Computed values

When NbAl$_3$ (space group No. 25) is calculated with rSCAN, the D(E) averaged from about 0.2 eV below to about 0.2 eV above E$_F$ is 0.348 states/eV per atom and the avg. Fermi velocity v$_F$ is 4.046 10⁵ m/s.